DFT results

crystal, symmetry, system, functional, remark, result, observed
SnPbCGe, R3m, -, PBEsol, doubtful: the cell and its end members may not have kept one structure, formation energy referenced to the R3m phases of Pb2CGe and Sn2CGe -104.3 meV atom⁻¹, -
Zr4CN(010) surface, Cmmm, 7.7 Å thick film, SevenNet-l3i5 (machine-learned potential), -, surface energy σ 1.07 J/m2, -
2H-tin(IV) sulfide, P-3m1, "two-dimensional structure, thickness of 3 layers", LDA, -, ionization potential (IP) 6.72 eV, "SnS2 (P-3m1): ionisation energy = 6.44 eV (single crystal, 300 K, slight surface contamination, possible band bending, XPS)"
CrMnTe2, R3m, -, MACE-MPA-0 (machine-learned potential), -, K0 37 GPa, -
ε-indium monoselenide, -, "two-dimensional structure, 1-layer", HSE06@PBE, -, ionization potential (IP) 6.44 eV, -
tantalum(V) oxide(010) surface, Pmmn, 13.0 Å thick film, MACE-MPA-0 (machine-learned potential), doubtful, surface energy σ 0.69 J/m2, -
intermetallic CoPt, -, "(001) thin film, thickness ≈ 9 Å, indexed as {311} in the underlying cubic cell", r²SCAN, -, E_vac − EF 5.09 eV, -
TiSn2Se6, C2/m, "sheet, 1 layer", PBE+D3(BJ), -, cleavage energy 0.40 J/m2, -
hcp Cu, P63/mmc, "(0001) surface, 16.6 Å film", PBE, -, D(E) averaged from about 0.2 eV below to about 0.2 eV above EF 0.332 states/eV per atom, -
CoNiSi4 (cobalt nickel silicide), Pmmn, "neutral cobalt-on-nickel antisite defect, 24 atoms per supercell, pure elements as reference", LDA, doubtful: it includes the strain energy of another functional's geometry, formation energy E_f -0.24 eV, -
1T-platinum diselenide, -, "two-dimensional structure, thickness of 5 layers", PBE+D3(BJ), -, D(E) averaged from about 0.2 eV below to about 0.2 eV above EF 0.203 states/eV per atom, -
In5P3As2, I-4m2, "(100) surface, 8.4 Å film", PBE+D3(BJ), -, ionization potential (IP) 5.12 eV, -